- calcium lead tin oxide (CaPbSn₂O₆) (P4/mmm, no. 123): PBE calculated smallest valence-to-conduction band gap at the same k-point 2.105 eV
- lithium zinc aluminum fluoride (LiZnAlF₆) (P312, no. 149): PBEsol formation enthalpy -3.02 eV atom⁻¹
- hafnium zirconium niobium nitride (Hf₃ZrNb₂N₆) (P-3m1, no. 164): WC electronic DOS in a window of about ±0.4 eV centered on the Fermi energy 0.341 states/eV per atom
- gallium scandium aluminum nitride (GaSc₃AlN₅) (Cm, no. 8): MS2 harmonic average of the effective mass of holes over crystal directions 0.476 mₑ
- Pb₅C₂Ge₂Sn (R3m, no. 160): rSCAN electronic DOS in a window of about ±0.2 eV centered on the Fermi energy 0.377 states/eV per atom
- ordered Sn₀.₅Ge₀.₅Se (P4/mmm, no. 123): PET-OMAD-S (machine-learned potential) formation enthalpy -0.31 eV atom⁻¹
- lithium gallium molybdenum oxide (LiGaMo₂O₈) (P-1, no. 2), under biaxial strain of -3.6% in the (010) plane: PBEsol (remark: without LO-TO splitting) highest phonon wavenumber at q = 0 (without LO–TO splitting) 984 cm⁻¹
- GaAlPSb (Pmm2), +2% biaxial strain in the (010) plane, other dimensions held: PBEsol mean NN distance 2.491 Å, minimum first-shell coordination distance d_min of Sb 2.621 Å, d_max from Sb to its first coordination shell 2.650 Å
- InB₂N₃ (R32, no. 155): r2SCAN+D3(BJ) density 3.528 g cm⁻³, mean NN distance 1.564 Å, lattice constant a 4.425 Å, length of lattice vector c 29.72 Å, average distance from the In site to its 3 nearest neighbors 2.145 Å
- metallic silver (Ag): r2SCAN Fermi velocity averaged over the Fermi surface 14.65 10⁵ m/s
- GeSi₃C₃Sn (P3m1, no. 156), under biaxial strain of +1.5% in the (10-10) plane: PBEsol electronic DOS in a window of about ±0.2 eV centered on the Fermi energy 0.157 states/eV per atom, strain energy 5.799 meV per atom, mean biaxial stress (tension positive) 4.515 GPa
- intermetallic VNiCu (Imm2, no. 44), under uniaxial strain of -3% in the [001] direction: r2SCAN Fermi velocity averaged over the Fermi surface 4.062 10⁵ m/s
- hafnium titanium niobium nitride (Hf₂Ti₂NbN₅) (Cm, no. 8): PBE (remark: doubtful: it includes the strain energy of another functional's geometry) formation enthalpy -1.64 eV atom⁻¹
- In2SeS, sheet, -1% biaxial strain in its plane: LAK (remark: doubtful) ionisation energy 6.67 eV
- molybdenum aluminum sulfide (Mo₄AlS₈) (F-43m, no. 216), under biaxial strain of +0.75% in the (001) plane: PBEsol total magnetic moment per atom 0.04 Bohr magnetons per atom
- Zr2PbSiO8 (I-4): r2SCAN CBM effective mass 0.93 mₑ